At the HSEsol level, vacancy-ordered double perovskite cesium hafnium chloride shows a magnetization M of 0.0 μ_B/atom.

At the r2SCAN meta-GGA level, iron chromium vanadium oxide (Fe2CrVO6) (#148) shows a mass density of 5.21 g cm⁻³, an E_hull (compound itself excluded from the hull) of 8 meV per atom and a cohesive energy per atom of 5.57 eV/atom.